Calculated properties

r2SCAN predicts that Mg8AuAl2 [Immm] has a cell parameter a of 4.805 angstrom, a unit cell dimension b of 6.579 angstrom, a c lattice constant of 14.29 angstrom, a mass density of 3.274 g/cc, a mean nearest-neighbor separation of 2.822 angstrom and a minimum interatomic distance of 2.678 angstrom.
r2SCAN gives Sc2Hf3NbN6 [C2/m] a cell parameter a of 5.512 angstrom, a unit cell dimension b of 9.563 angstrom and a c lattice constant of 5.485 angstrom.
r2SCAN gives Sc<sub>5</sub>CuZn<sub>4</sub> [P4/mmm, tetragonal] a cell parameter a of 3.307 angstrom, a c lattice constant of 16.62 angstrom, a mass density of 5.025 g/cc, a mean nearest-neighbor separation of 2.858 angstrom and a minimum interatomic distance of 2.821 angstrom.
PBEsol gives Mn4SnSb3 [P-6m2] a cell parameter a of 3.998 angstrom and a c lattice constant of 10.83 angstrom.
r2SCAN predicts that the Bi<sub>Ni</sub> defect in HfNi<sub>2</sub>Si<sub>2</sub> [I4/mmm, tetragonal] (10% Bi substitution) has a cell parameter a of 3.772 angstrom, a c lattice constant of 9.894 angstrom, an avg. dopant–NN distance (4 neighbors) of 2.600 angstrom and a relative change in volume per atom of 5.503 %.
HSE06 gives the Te<sub>Cd</sub> defect in wurtzite CdS [P6<sub>3</sub>mc, hexagonal] (1 out of 24) a cell parameter a of 4.172 angstrom, a c lattice constant of 6.866 angstrom, an avg. dopant–NN distance (4 neighbors) of 2.845 angstrom and a relative change in volume per atom of 1.462 %.
r2SCAN gives the Cd<sub>Pd</sub> defect in Y<sub>3</sub>Pd<sub>2</sub>Sn<sub>3</sub> [P31m, trigonal] (1 out of 6) (remark: doubtful: the cells may differ in a second way, such as a distortion that only some of them made, so their differences needn't come from the stated change) a cell parameter a of 7.893 angstrom, a c lattice constant of 3.665 angstrom, an avg. dopant–NN distance (9 neighbors) of 3.111 angstrom and a relative change in volume per atom of 5.107 %.
PBEsol predicts that the Zn<sub>As</sub> defect in Ag<sub>2</sub>AlAsS<sub>4</sub> [P1, triclinic] (1 out of 4) has a cell parameter a of 5.398 angstrom, a unit cell dimension b of 5.731 angstrom, a c lattice constant of 6.502 angstrom, an avg. dopant–NN distance (4 neighbors) of 2.317 angstrom and a relative change in volume per atom of 1.188 %.
PBEsol gives a thin film exposing the (100) face of HfGe<sub>2</sub> (~8 Å thick) a cell parameter a of 3.746 angstrom, a unit cell dimension b of 14.75 angstrom, a mean nearest-neighbor separation of 2.624 angstrom and a geometric thickness (center to center of the outermost atoms) of 6.255 angstrom.
r2SCAN predicts that the Mn<sub>Pb</sub> defect in PbO<sub>2</sub> [Pnma, orthorhombic] (1 out of 8) has a cell parameter a of 8.267 angstrom, a unit cell dimension b of 3.420 angstrom, a c lattice constant of 5.591 angstrom, an avg. dopant–NN distance (7 neighbors) of 2.096 angstrom and a relative change in volume per atom of -1.638 %.
r2SCAN predicts that the Ni<sub>Fe</sub> defect in Fe<sub>2</sub>B<sub>3</sub> [P6<sub>3</sub>/mmc, hexagonal] (25% Ni substitution) has a cell parameter a of 2.791 angstrom, a c lattice constant of 11.67 angstrom, an avg. dopant–NN distance (7 neighbors) of 2.061 angstrom and a relative change in volume per atom of 1.766 %.
r2SCAN gives SrPd<sub>2</sub>In [P6<sub>3</sub>/mmc, hexagonal] a cell parameter a of 4.619 angstrom, a c lattice constant of 10.28 angstrom, a mass density of 7.263 g/cc, a mean nearest-neighbor separation of 2.815 angstrom and a minimum interatomic distance of 2.719 angstrom.